compound, symmetry, method, result
Ca5SrTe6, "C2/m, monoclinic", r2SCAN+rVV10, hole mass m_h at 7 degrees from [101] 0.60 m₀; effective mass of holes in the plane normal to that direction 0.61 m₀
TaZrTlO6, "P42nm, tetragonal", r2SCAN, valence-band hole effective mass within the ab plane 2.1 m₀; c-axis hole effective mass 2.5 m₀
ThCe2O6, "Immm, orthorhombic", r2SCAN, b-axis hole effective mass 1.3 m₀; m_h* along a 1.5 m₀; c-axis hole effective mass 2.3 m₀
C15H12CdN4O4, "P-1, triclinic", r2SCAN+rVV10, hole mass m_h at 3 degrees from [1−10] 12 m₀; hole mass m_h at 11 degrees from [110] 23 m₀
C20H14N2O2, P21/c, r2SCAN+rVV10, b-axis hole effective mass 1.1 m₀
CrAsSe3, Pnma, r2SCAN+rVV10, m_h* along a 0.94 m₀; b-axis hole effective mass 1.0 m₀; c-axis hole effective mass 1.5 m₀
SnBeTl2S4, "I-4, tetragonal", r2SCAN+rVV10, valence-band hole effective mass within the ab plane 0.54 m₀; c-axis hole effective mass 0.65 m₀
Sr5O13P3, "P63/m, hexagonal", r2SCAN, valence-band hole effective mass within the ab plane 20 m₀; c-axis hole effective mass 8.7 m₀